Within r2SCAN ΔSCF on r2SCAN+rVV10 geometries, a surface Mo atom (bonded to 10 Mo, and to N of the adsorbate; 0.1 Å above the adsorbate-free surface's top heavy atom; one of 2 alike) beside the adsorbed product of the step SiMe3* → SiMe2* + Me* (earlier: SiMe3(NMe2) dissociates at its bond to NMe2) on bare Mo(110) (coverage 0.89 per nm²) (remark: its lab check passed, but had no case like this; the product may have lower forms) is found to have a Mo 3d5/2 binding energy (referenced to the Fermi level, calibrated to one measured line) of 227.77 eV, a Mo 3d5/2 chemical shift referenced to the substrate's own Mo 3d5/2 line of -0.13 eV, an initial-state contribution to the Mo 3d5/2 core-level shift relative to the substrate peak of -0.03 eV and a Mo 3d5/2 final-state shift vs. the substrate line of -0.10 eV.